First-principles data

TlAlF6 in R-3 / GGA-PBEsol / G_Hill: 27.99 GPa / E_VRH: 64.79 GPa / C11: 60.05 GPa / C12: -3.81 GPa / C13: 29.25 GPa
FePb in P6/mmm / TM / N(E) within ~0.2 eV of EF: 0.574 states/eV per atom / spin polarization P close to the Fermi level: -10.33 % / maximum spin magnetic moment on a single atom: 2.374 μ_B
Ta5VRhNi in P1, 58% unlike-species pairs, P1 ordering / PET-OMat-S (machine-learned potential) / bulk modulus: 202 GPa
rock-salt HgTe in Fm-3m, at 3 GPa / SCAN / N(E) within ~0.2 eV of EF: 0.536 states/eV per atom / average Fermi velocity: 9.186 10⁵ m/s
Cu4AlGa2BS8 in C2, -1.5% biaxial strain in the (001) plane / MACE-MPA-0 (machine-learned potential) / mean atomic volume: 17 Å³ per atom
Pb3MgHg2Te6 in Cmmm, under an applied pressure of 2 GPa / GGA-PBEsol / calculated electronic band gap: 0.0 eV
ordered Mg2TeI1.5Br0.5 in Cm / PET-OMat-S+D3(BJ) (machine-learned potential) / softest optical mode frequency at q = 0 (negative if unstable): 49.17 cm⁻¹
HfSb in R3m / BEEF-vdW / N(E) within ~0.2 eV of EF: 0.340 states/eV per atom / average Fermi velocity: 2.914 10⁵ m/s
Y4Rh3Pt in P4/mmm, +2% (110) biaxial strain / r²SCAN / calculated electronic band gap: 0.0 eV
PdAuSn2 in P-3m1, under an applied pressure of 2 GPa / r²SCAN / mean atomic volume: 21 Å³ per atom
YScO4 in Cm, -0.5% (001) biaxial strain / r²SCAN / strain-induced change in total energy: 0.594 meV/atom / mean biaxial stress (tension positive): -1.363 GPa
Ti5ZnTl2 in I4/mmm / HSE / calculated electronic band gap: 0.0 eV